Crystal, Case, Functional, Remark, Result
single oxygen vacancy near the interface between (100)-oriented orthorhombic Hf₀.₅Zr₀.₅O₂ and the amorphous SiO₂ beneath it, "0.3 Å beyond interface 2, inside orthorhombic Hf₀.₅Zr₀.₅O₂", HSE06, one site in one model; a metastable level; the defect moves or rebonds away from this site; this method missed its lab check, "trap energy above the o-Hf₀.₅Zr₀.₅O₂ valence band maximum, +2/+1 transition 4.43 eV; trap energy above the o-Hf₀.₅Zr₀.₅O₂ valence band maximum, +1/0 transition 3.24 eV"
single oxygen vacancy near the interface between (100)-oriented orthorhombic Hf₀.₅Zr₀.₅O₂ and the amorphous Al₂O₃ beneath it, "a-Al₂O₃ side, 0.1 Å from interface 2, local coordination 2 Al + 1 Hf + 1 Zr", HISS, one site in one model; the glass itself may hold the carrier; a broken-symmetry spin state; the same calculation in HSE06 missed its lab check, "trap energy above the o-Hf₀.₅Zr₀.₅O₂ valence band maximum, -1/-2 transition 6.13 eV"